Formula & System & Theory & Shortest Ru-Ru bond distance [angstrom] & Largest bonded Ru–Ru distance [angstrom] & Ru(surface)-O(adsorbate) bond distance [angstrom] \\
\hline
Ru(0001) slab with an ordered (2×2) overlayer of O adatoms in threefold hcp positions (¼ monolayer) & surface Ru atom (bonded to 9 Ru, and to O of the adsorbate; 1.2 Å below the adsorbate-free surface's top heavy atom) beside intact adsorbed BuOH, coverage 0.99 × 10¹⁴ cm⁻² & r2SCAN+rVV10 & 2.58 & 2.72 & 2.24 \\